Computed values

Compound, Space group, Functional, Remark, Result
ZrI4 (zirconium tetraiodide), C2/c, r2SCAN+rVV10 shifted to the HSE06 gap, -, "calculated E_onset − Eg 0.13 eV; optical absorption edge at 10 μm⁻¹ (direct transitions only) 2.88 eV; absorption coefficient at 589 nm from direct transitions 0.00 per μm; ideal solar cell efficiency η (thickness L = 0.5 μm, direct absorption) 8.9 %"
Ga4SnSb2Te, I-42m, r2SCAN+rVV10 shifted to the HSE06 gap, -, "calculated E_onset − Eg 0.09 eV; optical absorption edge at 10 μm⁻¹ (direct transitions only) 1.84 eV; absorption coefficient at 589 nm from direct transitions 41 per μm; ideal solar cell efficiency η (thickness L = 0.5 μm, direct absorption) 23.5 %"
Cs4MgCdPb2, C2/m, r2SCAN shifted to the HSE06 gap, -, "calculated E_onset − Eg 0.41 eV; optical absorption edge at 10 μm⁻¹ (direct transitions only) 1.32 eV; absorption coefficient at 589 nm from direct transitions 65 per μm; ideal solar cell efficiency η (thickness L = 0.5 μm, direct absorption) 12.5 %"
Rb3Na(BO3)2, P-3m1, r2SCAN shifted to the HSE06 gap, -, "calculated E_onset − Eg 0.13 eV; optical absorption edge at 10 μm⁻¹ (direct transitions only) 2.05 eV; ideal solar cell efficiency η (thickness L = 0.5 μm, direct absorption) 19.0 %"
As2Cs3Ga, P21/c, r2SCAN+rVV10 shifted to the HSE06 gap, -, "calculated E_onset − Eg 0.16 eV; optical absorption edge at 10 μm⁻¹ (direct transitions only) 2.38 eV; absorption coefficient at 589 nm from direct transitions 3.8 per μm; ideal solar cell efficiency η (thickness L = 0.5 μm, direct absorption) 25.3 %"
BiGaSr2Te5, Cmc21, r2SCAN+rVV10 shifted to the HSE06 gap, -, "calculated E_onset − Eg 0.23 eV; optical absorption edge at 10 μm⁻¹ (direct transitions only) 2.38 eV; absorption coefficient at 589 nm from direct transitions 8.1 per μm; ideal solar cell efficiency η (thickness L = 0.5 μm, direct absorption) 25.9 %"
C26H6F10N2, P-1, r2SCAN+rVV10 shifted to the HSE06 gap, -, "calculated E_onset − Eg 0.05 eV; optical absorption edge at 10 μm⁻¹ (direct transitions only) 3.58 eV; absorption coefficient at 589 nm from direct transitions 0.00 per μm; ideal solar cell efficiency η (thickness L = 0.5 μm, direct absorption) 1.1 %"
Cs2KO12Pu3, R-3m, r2SCAN shifted to the HSE06 gap, -, "calculated E_onset − Eg 0.44 eV; optical absorption edge at 10 μm⁻¹ (direct transitions only) 2.99 eV; absorption coefficient at 589 nm from direct transitions 0.00 per μm; ideal solar cell efficiency η (thickness L = 0.5 μm, direct absorption) 6.1 %"
Bi6TcO12, P-1, r2SCAN shifted to the HSE06 gap, -, "calculated E_onset − Eg 0.19 eV; optical absorption edge at 10 μm⁻¹ (direct transitions only) 2.37 eV; absorption coefficient at 589 nm from direct transitions 1.9 per μm; ideal solar cell efficiency η (thickness L = 0.5 μm, direct absorption) 21.7 %"
AgFLaSb, P4/nmm, r2SCAN shifted to the HSE06 gap, -, "calculated E_onset − Eg 0.07 eV; optical absorption edge at 10 μm⁻¹ (direct transitions only) 1.85 eV; absorption coefficient at 589 nm from direct transitions 32 per μm; ideal solar cell efficiency η (thickness L = 0.5 μm, direct absorption) 1.2 %"
AgSe2Tb, I41md, r2SCAN shifted to the HSE06 gap, 4f levels left out, "calculated E_onset − Eg 1.14 eV; optical absorption edge at 10 μm⁻¹ (direct transitions only) 3.11 eV; absorption coefficient at 589 nm from direct transitions 0.00 per μm; ideal solar cell efficiency η (thickness L = 0.5 μm, direct absorption) 5.2 %"
Ir2NbSb2Y, Pmn21, r2SCAN shifted to the HSE06 gap, -, "calculated E_onset − Eg 0.81 eV; optical absorption edge at 10 μm⁻¹ (direct transitions only) 2.22 eV; absorption coefficient at 589 nm from direct transitions 3.7 per μm; ideal solar cell efficiency η (thickness L = 0.5 μm, direct absorption) 12.4 %"
CrIn2NpO8, Cmmm, r2SCAN shifted to the HSE06 gap, -, "calculated E_onset − Eg 0.57 eV; optical absorption edge at 10 μm⁻¹ (direct transitions only) 3.58 eV; absorption coefficient at 589 nm from direct transitions 0.00 per μm; ideal solar cell efficiency η (thickness L = 0.5 μm, direct absorption) 4.2 %"
AgF8Na2Tc, Cmmm, r2SCAN shifted to the HSE06 gap, -, "calculated E_onset − Eg 0.03 eV; optical absorption edge at 10 μm⁻¹ (direct transitions only) 2.29 eV; absorption coefficient at 589 nm from direct transitions 0.00 per μm; ideal solar cell efficiency η (thickness L = 0.5 μm, direct absorption) 17.0 %"
Li3NaSe6Th2, C2/m, r2SCAN shifted to the HSE06 gap, -, "calculated E_onset − Eg 0.67 eV; optical absorption edge at 10 μm⁻¹ (direct transitions only) 3.45 eV; absorption coefficient at 589 nm from direct transitions 0.00 per μm; ideal solar cell efficiency η (thickness L = 0.5 μm, direct absorption) 5.9 %"
I6In2NaPu, R3, r2SCAN+rVV10 shifted to the HSE06 gap, -, "calculated E_onset − Eg 0.19 eV; optical absorption edge at 10 μm⁻¹ (direct transitions only) 4.29 eV; absorption coefficient at 589 nm from direct transitions 0.00 per μm; ideal solar cell efficiency η (thickness L = 0.5 μm, direct absorption) 10.9 %"
C14H10N4O6S, P-1, r2SCAN+rVV10 shifted to the HSE06 gap, -, "calculated E_onset − Eg 0.05 eV; optical absorption edge at 10 μm⁻¹ (direct transitions only) 2.67 eV; absorption coefficient at 589 nm from direct transitions 0.00 per μm; ideal solar cell efficiency η (thickness L = 0.5 μm, direct absorption) 13.0 %"
H8N2Se2, Amm2, r2SCAN+rVV10 shifted to the HSE06 gap, -, "calculated E_onset − Eg 1.02 eV; optical absorption edge at 10 μm⁻¹ (direct transitions only) 3.91 eV; absorption coefficient at 589 nm from direct transitions 0.00 per μm; ideal solar cell efficiency η (thickness L = 0.5 μm, direct absorption) 6.0 %"
MoO8PaY2, Cmmm, r2SCAN shifted to the HSE06 gap, -, "calculated E_onset − Eg 0.58 eV; optical absorption edge at 10 μm⁻¹ (direct transitions only) 4.33 eV; absorption coefficient at 589 nm from direct transitions 0.00 per μm; ideal solar cell efficiency η (thickness L = 0.5 μm, direct absorption) 6.5 %"
Al2SbTe4, P4/nnc, r2SCAN+rVV10 shifted to the HSE06 gap, -, "calculated E_onset − Eg 0.21 eV; optical absorption edge at 10 μm⁻¹ (direct transitions only) 2.23 eV; absorption coefficient at 589 nm from direct transitions 0.31 per μm; ideal solar cell efficiency η (thickness L = 0.5 μm, direct absorption) 18.0 %"
C16H16Np, P21/c, r2SCAN+rVV10 shifted to the HSE06 gap, -, "calculated E_onset − Eg 1.07 eV; optical absorption edge at 10 μm⁻¹ (direct transitions only) 3.80 eV; absorption coefficient at 589 nm from direct transitions 0.00 per μm; ideal solar cell efficiency η (thickness L = 0.5 μm, direct absorption) 1.2 %"
Rb2S2TeZr, Cmcm, r2SCAN+rVV10 shifted to the HSE06 gap, -, "calculated E_onset − Eg 0.52 eV; optical absorption edge at 10 μm⁻¹ (direct transitions only) 2.71 eV; absorption coefficient at 589 nm from direct transitions 0.40 per μm; ideal solar cell efficiency η (thickness L = 0.5 μm, direct absorption) 13.4 %"
FeRuTe4, P2/m, r2SCAN shifted to the HSE06 gap, -, "calculated E_onset − Eg 0.51 eV; optical absorption edge at 10 μm⁻¹ (direct transitions only) 1.75 eV; absorption coefficient at 589 nm from direct transitions 24 per μm; ideal solar cell efficiency η (thickness L = 0.5 μm, direct absorption) 18.2 %"
CuSSeY, P3m1, r2SCAN shifted to the HSE06 gap, -, "calculated E_onset − Eg 0.59 eV; optical absorption edge at 10 μm⁻¹ (direct transitions only) 2.99 eV; absorption coefficient at 589 nm from direct transitions 0.00 per μm; ideal solar cell efficiency η (thickness L = 0.5 μm, direct absorption) 5.4 %"